Computed values

Task: estimate the rVV10 result for a neutral selenium-on-molybdenum antisite defect (SeMo) (next to 4 Se and 2 Te) in WMo$_3$Se$_7$Te in Pm, #6 (24-atom cell, from the pure elements).
Answer: energy of formation 4.12 eV